Calculated properties

| crystal | method | specific interfacial energy [J m-2] |
|---|---|---|
| PtGe2 on CdTe(110) | DFT-r2SCAN | 0.800 |
| Y₃Si₅/InP(110) metal-semiconductor junction | DFT-r2SCAN | -0.0790 |
| ZrSi on Ge(001) | DFT-r2SCAN | 0.848 |
| ScSi on SiGe(110) | DFT-r2SCAN | 0.984 |
| Cd/ZnSe(001) metal-semiconductor junction | DFT-r2SCAN | 0.102 |
| TaSi₂/CdSe(000-1) metal-semiconductor junction | DFT-r2SCAN | 1.57 |
| PtSi/AlGaSb₂(110) metal-semiconductor junction | DFT-r2SCAN | 0.205 |
| Be on Ga2AsP(110) | DFT-r2SCAN | 1.72 |
| NiGe/Ge(001) metal-semiconductor junction | DFT-r2SCAN | 1.13 |
| Sm/CdTe(110) metal-semiconductor junction | DFT-r2SCAN | -1.85 |
| Pd/GaSb(110) metal-semiconductor junction | DFT-r2SCAN | -2.21 |
| CoSi on Ga2AsP(001) | DFT-r2SCAN | 1.84 |
| Mo/AlP(001) metal-semiconductor junction | DFT-r2SCAN | 1.51 |
| PtSi/InGaAs₂(110) metal-semiconductor junction | DFT-r2SCAN | 0.759 |
| Ta5Si3 on SiGe(001) | DFT-r2SCAN | 1.47 |
| TiSi/In₂AsP(110) metal-semiconductor junction | DFT-r2SCAN | 0.636 |
| TiSi/InAs(001) metal-semiconductor junction | DFT-r2SCAN | 0.772 |
| WSi2 on InGaAs2(001) | DFT-r2SCAN | 1.88 |
| Pd₂Si/InP(001) metal-semiconductor junction | DFT-r2SCAN | 0.804 |
| YAs/GaAs(110) metal-semiconductor junction | DFT-r2SCAN | 0.615 |
| Nb on ZnSe(110) | DFT-r2SCAN | -0.0601 |
| Na/InAlP₂(001) metal-semiconductor junction | DFT-r2SCAN | -0.391 |
| V on SiGe(001) | DFT-r2SCAN | 0.203 |
| Rh/In₂AsP(110) metal-semiconductor junction | DFT-r2SCAN | -0.547 |